Calculated properties

The (111) surface of elpasolite Cs2NaBiF6 (Fm-3m) (ending in half a plane of Na over CsF3) was studied in r2SCAN meta-GGA, where its perpendicular relaxation of the outermost sodium atoms away from the slab's central plane equals -0.29 Å.
Within r2SCAN with HSE06 band edges, a boron vacancy in MgBa$_{2}$B$_{6}$O$_{12}$ (R-3) is found to have a (+/0) thermodynamic transition level above the valence band edge of 2.33 eV, a (+/0) thermodynamic transition level below the conduction band edge of 4.86 eV, a (0/-) thermodynamic transition level above the valence band edge of 2.63 eV, a (0/-) thermodynamic transition level below the conduction band edge of 4.56 eV, a (-/2-) thermodynamic transition level above the valence band edge of 3.40 eV and a (-/2-) thermodynamic transition level below the conduction band edge of 3.79 eV.